## orthorhombic Ba₂KGe₂Cl (space group Cmmm)
DFT-PBEsol results
ρ(300 K): 68.2 μΩ cm

## tetragonal ZnHgPd₂ (space group P4/mmm)
DFT-PBEsol results
ρ(300 K): 4.2 μΩ cm

## C15 TaV2 (space group Fd-3m)
DFT-r2SCAN results
ρ(300 K): 109.7 μΩ cm

## trigonal Sc₂NH₂ (space group P3̄m1)
DFT-r2SCAN results
ρ(300 K): 25.6 μΩ cm

## cubic ZnPtLi₂ (space group F4̄3m)
DFT-PBEsol results
ρ(300 K): 8.3 μΩ cm

## hexagonal Cd₂Na (space group P6/mmm)
DFT-r2SCAN results
ρ(300 K): 11.6 μΩ cm

## hexagonal TiHfB₄ (space group P6/mmm)
DFT-r2SCAN results
ρ(300 K): 6.0 μΩ cm

## Ni2Al2Ge (space group P-3m1)
DFT-PBEsol results
ρ(300 K): 7.8 μΩ cm

## hexagonal scandium monotelluride (ScTe) (space group P6₃/mmc)
DFT-PBEsol results
ρ(300 K): 65.1 μΩ cm

## tetragonal PbAuCa₂ (space group P4/mmm)
DFT-r2SCAN results
ρ(300 K): 17.0 μΩ cm

## tetragonal PdNa₂H₂ (space group I4/mmm)
DFT-r2SCAN results
ρ(300 K): 36.1 μΩ cm

## cubic OsTcNb₂ (space group Fm3̄m)
DFT-PBEsol results
ρ(300 K): 28.1 μΩ cm

## Mg2Rh (space group I4/mmm)
DFT-r2SCAN results
ρ(300 K): 6.1 μΩ cm

## hexagonal SnZnLa (space group P6̄m2)
DFT-r2SCAN results
ρ(300 K): 113.2 μΩ cm

## orthorhombic NbMgB₄ (space group Immm)
DFT-r2SCAN results
ρ(300 K): 10.1 μΩ cm

## hexagonal ZnThSi (space group P6₃/mmc)
DFT-PBEsol results
ρ(300 K): 16.6 μΩ cm

## BaIn2Ga2 (space group I4/mmm)
DFT-r2SCAN results
ρ(300 K): 20.3 μΩ cm

## Heusler AlTiNi₂
DFT-r2SCAN results
ρ(300 K): 41.9 μΩ cm

## tetragonal TaGeAs (space group P4/nmm)
DFT-r2SCAN results
ρ(300 K): 51.9 μΩ cm

## hexagonal Cu₄NiY (space group P6̄m2)
DFT-PBEsol results
ρ(300 K): 12.4 μΩ cm

## trigonal Al₂MgGe₂ (space group P3̄m1)
DFT-PBEsol results
ρ(300 K): 64.4 μΩ cm

## SrRh2BP (space group I4mm)
DFT-r2SCAN results
ρ(300 K): 26.4 μΩ cm

## hexagonal NiWP₂ (space group P6₃/mmc)
DFT-r2SCAN results
ρ(300 K): 22.5 μΩ cm

## orthorhombic Zn₂Ca (space group Imma)
DFT-r2SCAN results
ρ(300 K): 21.1 μΩ cm